Simulation summary

- InGeSbO₆ (P4₂nm): r²SCAN first-order pressure coefficient of the electronic gap 51.7 meV/GPa, computed ∂Eg/∂(ln V) -10.8 eV, computed aV (lowest direct gap) -10.8 eV, incompressibility K 209 GPa
- SnCsPS₄ (Pnma): r2SCAN+rVV10 first-order pressure coefficient of the electronic gap -133 meV/GPa, computed ∂Eg/∂(ln V) 2.64 eV, computed aV (lowest direct gap) 2.79 eV, incompressibility K 19.9 GPa
- CrAgTeO₆ (Cc): r²SCAN first-order pressure coefficient of the electronic gap 15.4 meV/GPa, computed ∂Eg/∂(ln V) -1.39 eV, computed aV (lowest direct gap) -1.08 eV, relative change in magnetic moment per unit volumetric strain, (dM/M)/(dV/V) -0.26, incompressibility K 90.3 GPa
- ZnLaPO (P4/nmm): r²SCAN first-order pressure coefficient of the electronic gap -20.9 meV/GPa, computed ∂Eg/∂(ln V) 1.64 eV, computed aV (lowest direct gap) 1.64 eV, incompressibility K 78.2 GPa
- CdNaPO₄ (Pnma): r²SCAN first-order pressure coefficient of the electronic gap 59.3 meV/GPa, computed ∂Eg/∂(ln V) -5.19 eV, computed aV (lowest direct gap) -5.19 eV, incompressibility K 87.4 GPa
- ZnN₂O₆ (R3): r2SCAN+rVV10 first-order pressure coefficient of the electronic gap -7.2 meV/GPa, computed ∂Eg/∂(ln V) 0.26 eV, computed aV (lowest direct gap) -0.71 eV, incompressibility K 35.8 GPa
- In₂GeF₆ (P3̄m1): r²SCAN first-order pressure coefficient of the electronic gap -142 meV/GPa, computed ∂Eg/∂(ln V) 3.81 eV, computed aV (lowest direct gap) 3.38 eV, incompressibility K 26.9 GPa
- NiAgBaF₆ (C2): r2SCAN+U first-order pressure coefficient of the electronic gap -19.1 meV/GPa, computed ∂Eg/∂(ln V) 1.10 eV, computed aV (lowest direct gap) 1.09 eV, relative change in magnetic moment per unit volumetric strain, (dM/M)/(dV/V) 0.03, incompressibility K 57.5 GPa
- K3YSi2O7 (P63/mmc): r²SCAN first-order pressure coefficient of the electronic gap 18.4 meV/GPa, computed ∂Eg/∂(ln V) -1.83 eV, computed aV (lowest direct gap) -1.83 eV, incompressibility K 99.7 GPa
- GaNaBr₄ (Pnma): r2SCAN+rVV10 first-order pressure coefficient of the electronic gap -48.7 meV/GPa, computed ∂Eg/∂(ln V) 0.59 eV, computed aV (lowest direct gap) 0.59 eV, incompressibility K 12.2 GPa
- NaTmSe₂O₈ (P1̄): r²SCAN (remark: 4f levels left out) first-order pressure coefficient of the electronic gap 53.5 meV/GPa, computed ∂Eg/∂(ln V) -3.67 eV, computed aV (lowest direct gap) -3.67 eV, incompressibility K 68.7 GPa
- perovskite TiCdO₃ (Pnma): r²SCAN first-order pressure coefficient of the electronic gap 11.5 meV/GPa, computed ∂Eg/∂(ln V) -2.43 eV, computed aV (lowest direct gap) -2.43 eV, incompressibility K 211 GPa [expt.: bulk modulus = 212 GPa (perovskite, isotropic aggregate)]